Relaxed structures from a DFT study of these cases:
- N on Si's site with added H near the interface of Si4O5N2 on Si(001)
- N on Si's site near the interface of Si4O5N2 on Si(001)

They can include metastable forms and reference structures, such as a clean host or a free molecule. Learned potentials proposed many of the starting structures, and made any amorphous part.

A periodic cell (H7N23O54Si153, charge -1, net moment 1 μB), relaxed in r2SCAN:
237
Lattice="11.5491 0 0 0 11.5491 0 -0.5436 -0.5228 28.8671" pbc="T T T"
O 10.916 7.291 0.126
O 0.41 11.348 0.3
O 3.317 11.32 0.327
Si 10.314 11.412 0.502
Si 2.197 3.565 0.647
Si 9.307 3.839 0.554
O 5.165 6.028 0.592
Si 4.961 11.256 0.622
Si 4.591 7.54 0.65
Si 5.19 3.287 0.815
Si 9.481 7.447 0.983
Si 2.293 7.587 1.021
Si 1.86 11.351 1.125
Si 9.581 1.788 1.81
O 5.585 8.078 1.825
Si 5.488 5.233 2.035
Si 1.817 5.524 2.03
Si 9.575 9.571 1.965
Si 5.501 1.463 2.129
Si 1.858 1.829 2.232
Si 9.401 5.514 2.215
Si 5.561 9.666 2.285
Si 1.842 9.423 2.385
Si 7.603 1.718 3.268
Si 11.376 1.855 3.414
Si 7.415 5.594 3.417
Si 11.424 5.555 3.427
Si 7.64 9.648 3.401
Si 3.676 5.552 3.516
Si 11.363 9.448 3.52
Si 3.719 1.72 3.636
Si 3.718 9.562 3.744
Si 7.527 3.643 4.748
Si 7.526 7.599 4.713
Si 7.61 -0.068 4.832
Si 11.385 7.49 4.818
Si 11.393 11.443 4.789
Si 3.736 3.677 4.933
Si 11.411 3.699 4.863
Si 3.73 7.507 4.883
Si 3.674 11.443 5.062
Si 9.441 7.525 6.144
Si 9.512 -0.11 6.204
Si 5.681 3.658 6.245
Si 9.454 3.696 6.173
Si 1.766 7.524 6.196
Si 5.671 7.544 6.201
Si 5.687 11.422 6.248
Si 1.778 3.674 6.25
Si 1.699 11.427 6.266
Si 1.744 9.464 7.548
Si 9.486 9.47 7.52
Si 1.764 1.771 7.633
Si 5.67 1.755 7.643
Si 9.51 1.791 7.584
Si 1.782 5.62 7.594
Si 5.686 5.618 7.58
Si 9.46 5.624 7.553
Si 5.653 9.47 7.573
Si -0.155 5.629 8.946
Si 3.731 5.626 8.943
Si -0.151 9.473 8.924
Si 3.68 9.482 8.892
Si 7.586 9.473 8.922
Si 3.707 1.749 8.967
Si 7.612 1.741 8.972
Si -0.136 1.77 8.992
Si 7.584 5.624 8.97
Si -0.111 -0.181 10.343
Si -0.131 3.697 10.322
Si 3.7 3.684 10.311
Si 7.572 3.674 10.294
Si -0.123 7.58 10.303
Si 3.699 7.587 10.287
Si 7.593 7.576 10.308
Si 3.706 11.36 10.315
Si 7.627 11.358 10.346
Si 5.652 -0.158 11.64
Si 9.488 3.619 11.646
Si 5.643 3.693 11.637
Si 5.639 7.659 11.621
Si 1.813 -0.202 11.74
Si 1.778 3.698 11.713
Si 1.787 7.561 11.704
Si 9.525 7.59 11.675
Si 9.556 11.291 11.757
Si 9.516 5.6 12.882
Si 5.54 5.697 12.863
Si 9.464 1.705 13.046
Si 5.593 1.754 13
Si 1.767 1.752 13.075
Si 1.759 5.638 13.087
Si 5.745 9.546 13.085
Si 1.901 9.436 13.164
Si 9.66 9.385 13.236
Si 7.532 5.759 14.039
Si -0.185 1.613 14.425
Si 7.499 1.691 14.373
Si 3.707 1.855 14.427
Si -0.24 5.406 14.356
Si 3.74 5.778 14.371
Si 3.883 9.471 14.5
Si 7.67 9.592 14.527
Si 0.092 9.164 14.685
Si 7.3 3.828 15.257
Si 7.711 7.515 15.591
Si 3.609 3.852 15.733
Si 3.763 -0.076 15.766
Si 11.204 3.5 15.804
Si -0.152 11.231 15.822
Si 3.894 7.584 15.889
Si 7.642 -0.04 16.059
Si 0.426 7.417 16.561
Si 9.013 3.799 16.731
Si 5.623 4.474 16.779
Si 9.661 6.99 16.794
H 1.76 1.71 16.949
Si 1.584 4.271 16.949
Si 5.883 6.824 16.872
Si 1.77 0.213 16.981
N 1.386 6.003 16.959
H 2.319 6.425 17.131
Si 5.566 -0.026 17.279
N 9.218 5.364 17.396
Si 9.682 -0.101 17.476
O 8.264 2.714 17.782
O 0.93 8.395 17.844
O 5.299 10.126 18.158
O 6.028 3.964 18.331
N 5.612 1.344 18.423
O 10.195 1.066 18.547
O 1.919 3.719 18.471
O 6.237 6.974 18.483
N 9.689 7.541 18.489
O 9.44 10.165 18.451
Si 6.856 2.596 18.601
Si 9.54 5.904 18.955
Si 1.777 0.016 19.31
Si 1.548 8.51 19.346
O 3.186 8.727 19.283
Si 9.325 8.89 19.442
Si 4.292 9.921 19.439
O 10.933 5.247 19.456
N 3.49 -0.089 19.597
Si 4.484 1.319 19.768
N 0.981 1.541 19.927
Si 7.043 7.04 19.877
Si 10.809 1.342 20.039
Si 1.875 3.086 19.964
N 7.73 8.633 20.028
N 1.056 10.091 19.974
O 7.341 2.32 20.116
N 8.34 5.851 20.139
O 1.141 7.147 20.257
N 3.432 2.552 20.526
Si 0.347 5.722 20.668
O 5.269 9.608 20.707
O 7.42 -0.328 20.778
O 10.305 9.059 20.784
O 10.075 2.531 20.876
O 1.313 4.379 20.891
H 6.037 6.837 20.923
O 10.54 0.052 20.978
Si 6.872 9.713 21.02
Si 6.971 1.174 21.224
Si -0.165 10.237 21.164
N 5.29 1.161 21.34
Si 8.958 5.64 21.721
Si 3.804 1.65 22.042
N 10.712 5.913 21.968
H 2.783 0.599 22.07
Si 9.196 2.663 22.253
O 8.592 4.16 22.269
O 7.944 1.631 22.438
O 8.063 6.711 22.55
O 7.163 9.273 22.574
O 0.534 10.372 22.643
Si 7.171 7.822 23.294
O 5.599 7.38 23.373
O 10.129 2.423 23.546
O 3.909 2.067 23.625
H 1.319 4.857 23.644
Si 10.941 6.195 23.658
O 10.775 7.78 24.023
Si 1.003 10.892 24.129
H 7.047 4.415 24.307
N 0.838 5.491 24.269
O 3.206 8.093 24.335
O 2.511 -0.068 24.354
O 9.64 5.57 24.428
O 0.047 0.554 24.603
Si 4.681 7.509 24.694
Si 3.57 1.052 24.891
Si 10.479 1.666 24.922
N 7.807 7.773 24.892
N 7.094 4.974 25.148
N 0.868 9.492 25.108
Si 8.37 6.113 25.283
Si 10.892 8.767 25.309
O 4.91 0.29 25.4
O 4.573 6.034 25.398
O 9.775 9.925 25.421
Si 2.177 8.507 25.541
O 9.211 0.93 25.616
N 5.358 8.633 25.811
Si 1.333 5.552 25.927
O 11.016 2.782 25.952
Si 7.041 8.846 26.018
N 7.263 10.567 26.017
O 3.026 1.953 26.123
Si 5.726 5.153 26.162
O 1.801 7.075 26.21
Si 8.894 11.021 26.244
O 2.459 4.467 26.36
Si 5.92 -0.066 26.638
O 10.877 7.913 26.679
O 2.939 9.38 26.657
N 5.092 3.679 26.783
N 8.858 6.173 26.911
Si 3.394 3.295 26.994
N -0.01 5.255 26.969
Si 4.439 9.113 27.167
O 6.484 1.309 27.29
Si -0.4 3.616 27.322
O 6.291 6.036 27.415
Si 10.45 6.514 27.388
O 7.442 8.39 27.535
O 9.229 10.998 27.837
Si 6.072 2.761 27.922
Si 7.625 6.806 27.931
N 5.09 10.552 27.867
O 0.711 2.848 28.2
O 4.377 7.898 28.216
O 9.871 3.591 28.278
O 7.423 3.448 28.485
H 1.222 7.297 28.533
N 3.186 2.997 28.714

A periodic cell (H7N23O54Si153, charge -2), relaxed in r2SCAN:
237
Lattice="11.5491 0 0 0 11.5491 0 -0.5436 -0.5228 28.8671" pbc="T T T"
O 10.891 7.298 0.134
O 3.289 11.329 0.306
O 0.387 11.356 0.286
Si 10.291 11.428 0.504
Si 2.194 3.575 0.649
Si 9.29 3.848 0.564
O 5.151 6.04 0.593
Si 4.567 7.548 0.649
Si 4.932 11.261 0.625
Si 5.189 3.3 0.822
Si 9.45 7.456 0.988
Si 2.266 7.606 1.017
Si 1.835 11.363 1.118
Si 9.544 1.796 1.816
O 5.549 8.097 1.826
Si 5.461 5.248 2.044
Si 1.78 5.541 2.019
Si 9.531 9.589 1.964
Si 5.468 1.471 2.131
Si 1.827 1.842 2.228
Si 9.358 5.525 2.222
Si 5.52 9.682 2.297
Si 1.807 9.44 2.388
Si 7.561 1.734 3.274
Si 11.34 1.87 3.414
Si 7.374 5.614 3.431
Si 11.384 5.571 3.426
Si 7.596 9.668 3.414
Si 3.631 5.573 3.51
Si 11.322 9.466 3.521
Si 3.68 1.738 3.638
Si 3.676 9.58 3.755
Si 7.478 7.619 4.732
Si 7.468 3.66 4.763
Si 11.335 7.508 4.824
Si 11.342 11.461 4.799
Si 7.556 -0.046 4.854
Si 3.675 3.703 4.929
Si 11.357 3.716 4.867
Si 3.678 7.522 4.892
Si 3.623 -0.085 5.074
Si 9.459 -0.09 6.223
Si 9.396 3.716 6.183
Si 1.711 7.541 6.206
Si 9.392 7.544 6.16
Si 5.616 7.565 6.215
Si 1.644 -0.105 6.278
Si 5.623 -0.098 6.277
Si 1.721 3.695 6.258
Si 5.607 3.691 6.252
Si 9.429 9.49 7.536
Si 1.692 1.793 7.642
Si 9.437 1.817 7.601
Si 1.72 5.64 7.607
Si 5.62 5.639 7.596
Si 9.405 5.643 7.566
Si 1.68 9.478 7.56
Si 5.588 9.487 7.593
Si 5.576 1.804 7.659
Si 3.609 9.492 8.914
Si 7.522 9.495 8.937
Si 11.337 9.487 8.945
Si 3.61 1.78 9.007
Si 7.518 1.785 8.973
Si 11.343 1.793 9.009
Si 3.663 5.65 8.966
Si 7.523 5.65 8.983
Si 11.333 5.652 8.968
Si 3.616 -0.181 10.339
Si 7.543 -0.147 10.331
Si 7.507 3.706 10.319
Si 11.345 3.722 10.345
Si -0.193 7.597 10.335
Si 3.612 7.6 10.324
Si 7.545 7.598 10.331
Si -0.194 -0.156 10.351
Si 3.59 3.729 10.361
Si 5.575 -0.153 11.643
Si 5.556 3.7 11.643
Si 5.574 7.677 11.62
Si 9.423 3.651 11.681
Si 9.461 7.622 11.714
Si 9.45 11.309 11.728
Si 1.72 -0.197 11.763
Si 1.662 3.775 11.797
Si 1.698 7.584 11.759
Si 5.443 5.708 12.849
Si 9.455 5.622 12.932
Si 9.426 1.707 13.04
Si 5.547 1.756 13.004
Si 1.72 1.773 13.071
Si 5.696 9.553 13.097
Si 1.539 5.72 13.232
Si 1.75 9.448 13.222
Si 9.637 9.453 13.225
Si 7.428 5.748 14.018
Si -0.206 1.616 14.414
Si 7.465 1.683 14.366
Si 3.663 1.839 14.427
Si 3.632 5.741 14.352
Si 3.798 9.513 14.471
Si 7.636 9.592 14.509
Si 11.05 5.583 14.672
Si -0.008 9.046 14.824
Si 7.301 3.816 15.26
Si 7.627 7.501 15.556
Si 3.633 3.833 15.735
Si 3.757 -0.074 15.797
Si 11.229 3.466 15.825
Si 3.878 7.582 15.831
Si -0.12 11.224 15.768
Si 7.664 -0.05 16.043
Si 9.667 6.836 16.496
Si 1.637 7.541 16.581
Si 9.048 3.723 16.715
Si 5.639 4.445 16.792
Si 5.867 6.787 16.899
Si 1.766 0.187 17.014
H 1.761 1.683 17.028
Si 1.655 4.202 16.984
N 1.355 5.913 17.162
Si 5.607 -0.04 17.268
Si 9.761 -0.055 17.407
N 9.25 5.299 17.362
O 8.272 2.656 17.762
H 0.672 5.988 17.914
O 1.328 8.379 17.987
O 5.363 10.101 18.145
N 9.906 7.532 18.203
O 6.047 3.943 18.346
N 5.662 1.319 18.434
O 9.614 10.185 18.363
O 10.261 1.091 18.521
O 1.966 3.636 18.509
O 6.254 6.972 18.496
Si 6.885 2.579 18.601
Si 9.679 5.954 18.835
Si 9.507 8.848 19.239
Si 1.869 -0.036 19.348
O 11.068 5.329 19.426
Si 1.788 8.472 19.53
O 3.419 8.657 19.515
Si 4.449 9.916 19.492
N 3.586 -0.126 19.616
Si 4.555 1.293 19.784
Si 7.167 7.094 19.817
N 7.899 8.668 19.868
Si 10.874 1.288 20.019
N 1.052 1.475 19.974
Si 1.93 3.022 20.003
O 7.385 2.347 20.12
N 8.505 5.962 20.062
N 1.228 10.041 20.08
O 1.308 7.102 20.384
N 3.494 2.506 20.56
O 10.45 8.96 20.631
O 7.591 -0.286 20.745
Si 0.441 5.701 20.713
O 5.49 9.659 20.71
O 10.584 -0.039 20.899
O 10.158 2.472 20.879
O 1.353 4.321 20.921
H 6.215 6.932 20.918
Si 7.101 9.731 20.941
Si -0.101 10.17 21.139
Si 7.056 1.181 21.216
N 5.378 1.131 21.349
Si 9.04 5.663 21.661
N 10.779 5.906 21.972
H 2.907 0.504 22.082
Si 3.885 1.594 22.057
Si 9.261 2.672 22.231
O 8.664 4.169 22.16
O 8.005 1.652 22.442
O 8.111 6.671 22.532
O 7.387 9.246 22.484
O 0.494 10.339 22.663
O 5.65 7.475 23.331
Si 7.249 7.827 23.253
O 3.943 2.043 23.631
O 10.166 2.466 23.551
H 1.316 4.81 23.678
Si 10.967 6.183 23.668
O 10.793 7.767 24.036
Si 0.991 10.887 24.132
H 7.067 4.41 24.284
N 0.86 5.482 24.281
O 3.228 8.101 24.316
O 2.498 -0.063 24.352
O 9.66 5.552 24.421
O 0.043 0.56 24.599
Si 4.717 7.532 24.655
Si 3.57 1.041 24.899
Si 10.48 1.679 24.922
N 7.838 7.769 24.87
N 7.114 4.963 25.129
N 0.877 9.49 25.115
O 4.613 6.036 25.322
Si 8.389 6.102 25.271
Si 10.902 8.762 25.32
O 4.899 0.265 25.411
O 9.786 9.925 25.427
Si 2.198 8.509 25.527
O 9.205 0.931 25.587
N 5.378 8.628 25.803
Si 1.343 5.557 25.94
O 10.995 2.787 25.97
Si 7.061 8.842 25.998
N 7.267 10.567 26.005
O 3.027 1.959 26.117
Si 5.736 5.151 26.131
O 1.817 7.082 26.2
Si 8.896 11.028 26.238
O 2.475 4.478 26.36
Si 5.92 -0.076 26.646
O 2.964 9.386 26.636
O 10.882 7.912 26.69
N 5.095 3.685 26.769
N 8.864 6.165 26.901
Si 3.399 3.299 26.997
N -0.002 5.261 26.982
Si 4.456 9.104 27.164
O 6.471 1.309 27.284
Si -0.4 3.622 27.34
O 6.29 6.044 27.38
Si 10.449 6.514 27.4
O 7.463 8.387 27.511
O 9.216 11.026 27.83
Si 6.071 2.766 27.918
Si 7.625 6.801 27.916
N 5.095 10.542 27.875
O 0.728 2.847 28.183
O 4.373 7.883 28.2
O 9.889 3.61 28.319
O 7.437 3.453 28.442
H 1.197 7.337 28.53
N 3.187 3.008 28.712

A periodic cell (H7N23O54Si153, charge +1, net moment 1 μB), relaxed in r2SCAN:
237
Lattice="11.5491 0 0 0 11.5491 0 -0.5436 -0.5228 28.8671" pbc="T T T"
O 10.92 7.291 0.121
O 3.319 11.324 0.331
O 0.417 11.352 0.308
Si 10.321 11.411 0.501
Si 9.307 3.837 0.55
O 5.164 6.03 0.597
Si 4.962 11.255 0.624
Si 2.196 3.57 0.666
Si 4.59 7.542 0.656
Si 5.186 3.287 0.824
Si 9.488 7.447 0.98
Si 2.293 7.596 1.025
Si 1.864 11.356 1.131
Si 9.584 1.789 1.808
O 5.575 8.078 1.841
Si 5.489 5.236 2.036
Si 1.817 5.534 2.037
Si 9.582 9.572 1.961
Si 5.501 1.462 2.136
Si 1.862 1.831 2.247
Si 9.409 5.515 2.21
Si 5.561 9.669 2.288
Si 1.849 9.431 2.396
Si 7.606 1.723 3.263
Si 11.374 1.859 3.417
Si 7.42 5.6 3.407
Si 11.425 5.561 3.428
Si 7.646 9.651 3.392
Si 3.678 5.563 3.518
Si 11.365 9.455 3.521
Si 3.724 1.724 3.647
Si 3.725 9.575 3.756
Si 7.529 3.652 4.738
Si 7.53 7.604 4.701
Si 7.615 -0.066 4.823
Si 11.386 7.497 4.815
Si 11.392 11.449 4.793
Si 3.735 3.688 4.933
Si 11.407 3.706 4.863
Si 3.734 7.516 4.884
Si 3.684 11.454 5.082
Si 9.439 7.53 6.136
Si 9.507 -0.105 6.205
Si 1.774 3.687 6.246
Si 5.686 3.676 6.235
Si 9.447 3.706 6.17
Si 1.766 7.534 6.191
Si 5.68 7.553 6.192
Si 1.697 -0.11 6.27
Si 5.71 11.433 6.255
Si 9.457 5.636 7.549
Si 1.741 9.471 7.545
Si 9.482 9.47 7.513
Si 1.757 1.79 7.63
Si 5.694 1.781 7.635
Si 9.496 1.8 7.579
Si 1.779 5.633 7.588
Si 5.696 5.632 7.575
Si 5.667 9.471 7.57
Si 3.723 1.761 8.928
Si -0.16 5.644 8.939
Si 3.735 5.64 8.925
Si -0.16 9.478 8.915
Si 3.687 9.489 8.872
Si 7.594 9.467 8.93
Si -0.155 1.787 8.98
Si 7.618 1.788 9
Si 7.587 5.644 8.977
Si -0.143 -0.167 10.318
Si 3.699 -0.17 10.274
Si 7.596 -0.178 10.319
Si -0.143 3.713 10.31
Si 3.741 3.684 10.268
Si 7.623 3.731 10.347
Si -0.141 7.59 10.303
Si 3.7 7.599 10.27
Si 7.603 7.575 10.341
Si 5.625 -0.168 11.618
Si 1.81 3.659 11.62
Si 5.658 3.705 11.638
Si 5.622 7.655 11.627
Si 1.799 -0.188 11.677
Si 9.507 -0.192 11.716
Si 9.542 3.741 11.739
Si 1.784 7.563 11.674
Si 9.538 7.601 11.724
Si 5.595 5.698 12.883
Si 1.765 1.749 13.027
Si 5.626 1.74 12.965
Si 9.438 1.757 13.026
Si 1.818 5.574 12.959
Si 9.653 5.697 13.092
Si 1.853 9.464 13.102
Si 5.68 9.546 13.084
Si 9.532 9.479 13.183
Si 7.567 5.812 14.096
Si 3.725 1.79 14.34
Si 3.715 5.69 14.33
Si -0.201 1.653 14.368
Si 7.497 1.729 14.384
Si 0.066 5.402 14.52
Si -0.034 9.433 14.528
Si 3.783 9.477 14.492
Si 7.575 9.643 14.538
Si 7.303 3.864 15.277
Si 7.506 7.587 15.633
Si 3.699 3.741 15.68
Si -0.235 -0.185 15.828
Si 3.758 -0.077 15.768
Si 11.186 3.453 15.814
Si 3.836 7.517 15.811
N 0.691 6.386 15.854
Si 7.603 0.002 16.071
Si 0.067 7.917 16.349
H 0.776 5.812 16.69
Si 9.003 3.89 16.761
Si 5.623 4.449 16.826
H 1.818 1.71 16.947
Si 1.737 3.345 16.917
Si 9.434 7.22 16.879
Si 1.745 0.089 16.969
Si 5.76 6.798 16.968
Si 5.552 -0.004 17.306
N 9.232 5.488 17.351
Si 9.614 -0.067 17.526
O 0.91 8.361 17.733
O 8.276 2.816 17.834
O 5.282 10.134 18.153
N 5.6 1.359 18.443
O 6.004 3.963 18.377
O 1.986 3.646 18.492
O 6.181 6.967 18.54
O 9.383 10.19 18.49
O 10.163 1.092 18.576
Si 6.863 2.608 18.642
N 9.655 7.599 18.575
Si 9.542 5.941 18.953
O 3.135 8.752 19.177
Si 1.757 0.017 19.335
Si 1.497 8.513 19.269
O 10.948 5.269 19.396
Si 4.26 9.92 19.423
Si 9.264 8.935 19.527
N 3.468 -0.081 19.582
Si 4.481 1.317 19.807
N 0.968 1.536 19.919
Si 7.022 7.014 19.931
N 1 10.085 19.921
Si 1.885 3.062 20.027
Si 10.788 1.355 20.071
O 7.354 2.288 20.136
N 8.332 5.828 20.126
N 7.672 8.626 20.068
O 1.111 7.154 20.173
N 3.428 2.536 20.581
Si 0.328 5.729 20.646
O 5.207 9.595 20.703
O 7.39 -0.354 20.795
O 10.266 9.089 20.84
O 10.081 2.551 20.903
O 1.305 4.388 20.857
O 10.538 0.062 20.999
H 6.014 6.779 20.964
Si 6.806 9.702 21.059
Si -0.171 10.243 21.187
Si 6.975 1.152 21.257
N 5.291 1.145 21.36
Si 8.945 5.636 21.727
N 10.707 5.909 21.945
H 2.805 0.561 22.09
Si 3.813 1.624 22.094
Si 9.191 2.671 22.287
O 8.568 4.16 22.271
O 7.955 1.615 22.455
O 8.056 6.741 22.51
O 7.097 9.272 22.604
O 0.588 10.375 22.62
Si 7.151 7.809 23.313
O 5.59 7.341 23.381
O 10.13 2.444 23.568
O 3.911 2.058 23.658
H 1.25 4.772 23.673
Si 10.94 6.194 23.653
O 10.782 7.779 24.003
Si 1.015 10.886 24.137
H 7.033 4.401 24.315
N 0.832 5.482 24.26
O 3.206 8.085 24.335
O 2.519 -0.074 24.37
O 9.619 5.574 24.392
O 0.042 0.547 24.563
Si 4.674 7.493 24.706
Si 3.573 1.038 24.93
Si 10.488 1.66 24.934
N 7.807 7.763 24.893
N 7.085 4.968 25.15
N 0.868 9.484 25.099
Si 8.365 6.1 25.287
Si 10.89 8.76 25.301
O 4.92 0.283 25.414
O 4.563 6.023 25.416
O 9.776 9.919 25.409
Si 2.177 8.498 25.541
O 9.22 0.923 25.619
N 5.359 8.624 25.812
Si 1.329 5.541 25.925
O 11.05 2.762 25.96
Si 7.042 8.839 26.024
N 7.268 10.56 26.022
O 3.021 1.937 26.154
Si 5.721 5.144 26.174
O 1.793 7.066 26.2
Si 8.899 11.012 26.245
O 2.452 4.45 26.353
Si 5.931 -0.072 26.653
O 10.873 7.899 26.663
O 2.937 9.371 26.659
N 5.087 3.669 26.791
N 8.86 6.159 26.909
Si 3.389 3.291 27.009
N -0.012 5.244 26.969
Si 4.439 9.108 27.169
O 6.493 1.304 27.304
Si -0.396 3.606 27.33
O 6.292 6.028 27.421
Si 10.452 6.505 27.385
O 7.448 8.38 27.535
O 9.241 10.988 27.835
Si 6.069 2.754 27.931
Si 7.628 6.796 27.932
N 5.092 10.546 27.872
O 0.701 2.846 28.229
O 4.382 7.898 28.223
O 9.853 3.575 28.256
O 7.411 3.452 28.504
H 1.217 7.313 28.54
N 3.181 3.004 28.728

A periodic cell (H7N23O54Si153), relaxed in r2SCAN:
237
Lattice="11.5491 0 0 0 11.5491 0 -0.5436 -0.5228 28.8671" pbc="T T T"
O 10.919 7.294 0.115
O 3.32 11.323 0.33
O 0.418 11.352 0.305
Si 9.308 3.837 0.55
Si 10.321 11.412 0.501
O 5.165 6.031 0.595
Si 4.963 11.256 0.625
Si 2.196 3.571 0.662
Si 4.591 7.543 0.654
Si 5.185 3.289 0.822
Si 9.488 7.449 0.978
Si 2.295 7.596 1.026
Si 1.865 11.356 1.131
Si 9.587 1.789 1.809
O 5.583 8.08 1.832
Si 5.492 5.237 2.036
Si 1.821 5.534 2.037
Si 9.584 9.572 1.963
Si 5.504 1.464 2.134
Si 1.865 1.832 2.245
Si 9.412 5.516 2.208
Si 5.566 9.669 2.288
Si 1.851 9.431 2.396
Si 7.609 1.723 3.266
Si 11.379 1.858 3.419
Si 7.425 5.6 3.409
Si 11.428 5.561 3.429
Si 7.649 9.651 3.397
Si 3.682 5.561 3.52
Si 11.369 9.455 3.524
Si 3.728 1.724 3.647
Si 3.729 9.573 3.756
Si 7.536 3.652 4.742
Si 7.536 7.603 4.707
Si 7.621 -0.065 4.829
Si 11.392 7.496 4.819
Si 11.399 11.449 4.797
Si 3.742 3.687 4.936
Si 11.415 3.706 4.864
Si 3.739 7.514 4.887
Si 3.69 11.452 5.082
Si 9.447 7.528 6.142
Si 9.516 -0.105 6.21
Si 1.782 3.686 6.25
Si 5.694 3.676 6.239
Si 9.458 3.706 6.174
Si 1.773 7.533 6.196
Si 5.686 7.551 6.198
Si 1.706 -0.112 6.274
Si 5.714 11.433 6.26
Si 9.492 9.469 7.519
Si 1.768 1.788 7.635
Si 5.701 1.781 7.639
Si 9.51 1.802 7.585
Si 1.789 5.631 7.595
Si 5.703 5.63 7.582
Si 9.467 5.633 7.556
Si 1.751 9.47 7.551
Si 5.675 9.47 7.575
Si 3.732 1.764 8.938
Si -0.149 5.641 8.949
Si 3.743 5.639 8.935
Si -0.149 9.474 8.923
Si 3.697 9.487 8.881
Si 7.603 9.463 8.934
Si -0.139 1.785 8.991
Si 7.629 1.787 8.999
Si 7.597 5.64 8.982
Si -0.121 -0.172 10.329
Si 3.717 -0.17 10.281
Si 7.612 -0.178 10.318
Si -0.127 3.711 10.324
Si 3.744 3.687 10.286
Si -0.123 7.587 10.315
Si 3.714 7.597 10.283
Si 7.613 7.57 10.346
Si 7.623 3.723 10.35
Si 5.647 -0.169 11.62
Si 5.639 7.652 11.637
Si 1.823 -0.199 11.691
Si 9.523 -0.207 11.718
Si 1.818 3.677 11.653
Si 5.663 3.716 11.652
Si 9.544 3.726 11.735
Si 1.8 7.563 11.692
Si 9.55 7.589 11.728
Si 5.571 5.703 12.911
Si 1.78 1.743 13.033
Si 5.631 1.741 12.964
Si 9.444 1.741 13.026
Si 1.843 5.592 13.009
Si 9.649 5.676 13.086
Si 1.916 9.46 13.124
Si 5.691 9.551 13.085
Si 9.563 9.464 13.192
Si 7.566 5.814 14.088
Si -0.193 1.616 14.365
Si 7.502 1.73 14.384
Si 3.738 1.791 14.353
Si 3.728 5.775 14.402
Si 0.049 5.372 14.526
Si 0.013 9.393 14.529
Si 3.842 9.39 14.535
Si 7.596 9.629 14.53
Si 7.299 3.868 15.272
Si 7.507 7.578 15.636
Si 3.775 -0.109 15.742
Si 3.708 3.761 15.67
Si -0.215 -0.222 15.828
Si 11.185 3.413 15.803
N 0.586 6.298 15.923
Si 3.635 7.53 15.995
Si 7.608 -0.005 16.062
Si 0.09 7.895 16.36
Si 9.004 3.89 16.747
Si 5.624 4.487 16.818
H 0.511 5.73 16.765
H 1.84 1.705 16.942
Si 1.748 3.35 16.899
Si 5.704 6.848 16.914
Si 9.442 7.233 16.858
Si 1.769 0.076 16.956
Si 5.55 -0.003 17.297
N 9.242 5.488 17.336
Si 9.618 -0.073 17.511
O 8.277 2.82 17.829
O 0.86 8.353 17.778
O 5.285 10.146 18.169
N 5.597 1.369 18.435
O 6.008 3.98 18.369
O 1.97 3.653 18.482
O 6.169 6.984 18.504
O 9.374 10.199 18.492
O 10.164 1.09 18.565
Si 6.859 2.622 18.627
N 9.631 7.602 18.566
Si 9.53 5.947 18.936
O 3.128 8.762 19.212
Si 1.754 0.02 19.322
Si 1.493 8.515 19.281
O 10.939 5.283 19.393
Si 4.255 9.929 19.429
Si 9.253 8.937 19.517
N 3.464 -0.071 19.587
Si 4.476 1.327 19.793
N 0.963 1.54 19.913
Si 7.001 7.02 19.889
N 0.996 10.095 19.926
Si 1.876 3.068 20.013
Si 10.785 1.358 20.057
O 7.349 2.295 20.125
N 8.319 5.831 20.112
N 7.661 8.629 20.064
O 1.111 7.159 20.201
N 3.421 2.546 20.573
Si 0.322 5.735 20.641
O 5.199 9.606 20.716
O 7.385 -0.35 20.797
O 10.255 9.096 20.834
O 10.077 2.555 20.893
O 1.294 4.39 20.854
H 6.008 6.781 20.938
O 10.53 0.073 20.998
Si 6.801 9.705 21.054
Si 6.969 1.16 21.243
Si -0.183 10.251 21.176
N 5.286 1.159 21.352
Si 8.933 5.639 21.705
N 10.695 5.91 21.94
H 2.796 0.571 22.087
Si 3.806 1.633 22.079
Si 9.186 2.674 22.272
O 8.566 4.164 22.266
O 7.948 1.622 22.446
O 8.052 6.732 22.516
O 7.096 9.274 22.602
O 0.568 10.377 22.621
Si 7.149 7.809 23.302
O 5.586 7.343 23.379
O 3.906 2.061 23.65
O 10.121 2.443 23.56
H 1.289 4.83 23.643
Si 10.93 6.194 23.643
O 10.77 7.781 23.997
Si 1.007 10.887 24.129
H 7.03 4.409 24.309
N 0.825 5.487 24.255
O 3.202 8.085 24.333
O 2.511 -0.072 24.367
O 9.622 5.573 24.402
O 0.037 0.548 24.568
Si 4.672 7.496 24.702
Si 3.568 1.042 24.919
Si 10.481 1.662 24.926
N 7.801 7.765 24.889
N 7.083 4.97 25.148
N 0.863 9.484 25.094
Si 8.362 6.104 25.283
Si 10.885 8.76 25.293
O 4.913 0.284 25.409
O 4.561 6.026 25.414
O 9.772 9.921 25.408
Si 2.172 8.499 25.538
O 9.214 0.925 25.617
N 5.354 8.627 25.809
Si 1.325 5.543 25.918
O 11.043 2.763 25.956
Si 7.037 8.841 26.018
N 7.264 10.562 26.02
O 3.02 1.94 26.147
Si 5.719 5.147 26.171
O 1.793 7.066 26.2
Si 8.896 11.014 26.244
O 2.449 4.453 26.348
Si 5.925 -0.07 26.647
O 10.871 7.9 26.656
O 2.933 9.373 26.655
N 5.086 3.672 26.789
N 8.855 6.163 26.906
Si 3.387 3.293 27.004
N -0.016 5.245 26.962
Si 4.435 9.11 27.167
O 6.487 1.306 27.298
Si -0.399 3.607 27.324
O 6.29 6.03 27.42
Si 10.448 6.506 27.379
O 7.443 8.383 27.531
O 9.239 10.989 27.834
Si 6.067 2.756 27.929
Si 7.625 6.8 27.93
N 5.088 10.548 27.869
O 0.702 2.85 28.223
O 4.377 7.898 28.218
O 9.854 3.577 28.254
O 7.412 3.449 28.5
H 1.22 7.311 28.54
N 3.18 3.005 28.723
